Calculations on tetragonal Hg3 Se7 Zn4 [I-4m2, no. 119] with TASK yield a hole eff. mass (directional harmonic avg.) of 0.234 m_e. Calculations on tetragonal Ba3 O5 Si1 [I4/mcm, no. 140] with DFT (PBEsol) yield a static dielectric constant ε0 of 28. With r2SCAN0, we obtain for triclinic Be1 Cu2 S3 Se1 Sn1 [P1, no. 1] (at p = 5 GPa) a theoretical direct band gap of 2.752 eV. With hybrid DFT (HSE06), we obtain for hexagonal O1 Ti1 [P-62m, no. 189] (+4.5% biaxial strain in (0001), no Poisson relaxation) a density of states N(E) averaged over approximately EF ± 0.2 eV of 0.086 states/eV per atom, an energy relative to the unstrained structure of 67.59 meV atom⁻¹ and an average in-plane stress (tensile positive) of 21.42 GPa.